Formula	Space group	System	expt.	Method	Remark	Result
Ga₇P₂As₄Sb	R3m	-	-	HSE06 hybrid DFT	-	volume 23.0 Å³ per atom
CaF2	Fm-3m	+3% biaxial strain in the (110) plane, other dimensions held	-	HSE06 hybrid DFT	-	electron effective mass 0.55 electron masses
HfPtGe	Pnma	biaxially strained by +1.5% in the (010) plane	-	r2SCAN+SOC	-	volume 17.0 Å³ per atom
Co3GeSi	Cmcm	-1.6% biaxial strain in the (001) plane	-	WC	-	density of states within about 0.2 eV of the Fermi level 0.581 states/eV per atom; spin polarisation near the Fermi level -7.77 %; largest spin moment on one atom 0.543 μB
GaAl₂P₂As	P3m1	-	-	HSE06 hybrid DFT	-	lattice constant a 3.907 Å; lattice constant c 19.26 Å; density 3.398 g/cm³; mean distance to the nearest neighbour 2.385 Å
BaFe₄O₇	P6₃/m	+2.25% strain along [1-100], no Poisson relaxation	-	HSE06 hybrid DFT	not the ground state	mean distance to the nearest neighbour 1.988 Å; shortest distance from Fe to its first shell of neighbours 1.875 Å; longest distance from Fe to its first shell of neighbours 2.099 Å
ZnN6	C2	at 6 GPa	-	DFT-LDA	doubtful	hole mass (harmonic mean over directions) 1.463 m_e
Nb3CrC3	R3m	+1.5% biaxial strain in the (0001) plane	-	DFT (PBEsol)	-	volume 11.5 Å³ per atom
Sr₄PdCuZn₂	P-62m	-	-	PET-OMat-S (machine-learned potential)	-	shear modulus (Hill average) 15.95 GPa; Young's modulus (Hill average) 40.64 GPa; highest zone-centre vibration of the computed cell 190.5 cm⁻¹; energy relative to the P-6m2 order -4.917 meV/atom; Poisson's ratio (Hill average) 0.274; longitudinal speed of sound in a polycrystal 3.595 km/s
Sc₂MnTiO₆	R3	-	-	r2SCANh	-	magnetic moment 0.50 μB per atom
Ti3ZrO	Pm-3m	-	-	MACE-MPA-0 (machine-learned potential)	-	volume 15.3 Å³ per atom
Si₃GeSn₂	P3m1	(0001) biaxial strain, ε∥ = -3%, ε⊥ = 0	-	r2SCAN meta-GGA	-	density of states within about 0.4 eV of the Fermi level 0.161 states/eV per atom; energy relative to the unstrained cell 25.03 meV/atom; mean in-plane stress, positive in tension -5.617 GPa
RbAgC2N2	R-3m	-	-	DFT-LDA	doubtful: it relaxed to a cell whose proportions differ from the given one's by over 8%	hole mass (harmonic mean over directions) 2.568 m_e
C₁₂H₁₂Se₄	C2/m	P = 4.5 GPa	-	HISS+SOC	-	theoretical smallest direct gap 2.391 eV; hole mass (harmonic mean over directions) 0.942 m_e
C	C2/m	-	C (phase not stated): band gap 5.47 eV (indirect)	HSE06 hybrid DFT	-	theoretical band gap 4.81 eV
Sc4PtCo2Ga	R-3m	-	-	r2SCAN meta-GGA	-	volume 17.1 Å³ per atom